Simulation summary

[PBEsol] SnGe2Si4 (#160), v_Si^{0} (site 2 of 8), supercell size: 42 atoms, reference: pure elements (remark: doubtful: it relaxed to a cell whose proportions differ from the given one's by over 8%): formation energy = 0.9 eV
[SCAN+rVV10] Al7Ti (#12), Ti_i^{0}, supercell of 32 atoms, under aluminum-rich conditions (remark: doubtful: it includes the strain energy of another functional's geometry): formation energy = 2.5 eV